Calculated properties

CHC adsorbed on Ru(0001) with an F precoverage of 11.8 nm⁻², 1.02 nm² cell; rev-vdW-DF2; Bader charge on the adsorbate (net) -0.44 e; adsorption-induced work function change -0.15 eV; maximum harmonic vibrational wavenumber of the adsorbate 3101 cm^-1
HCl adsorbed on Mo(110) precovered with 8.0 N per nm², 1.12 nm² cell; rev-vdW-DF2 (remark: an adsorbed state may be short-lived); Bader charge on the adsorbate (net) -0.01 e; adsorption-induced work function change 0.16 eV; maximum harmonic vibrational wavenumber of the adsorbate 2376 cm^-1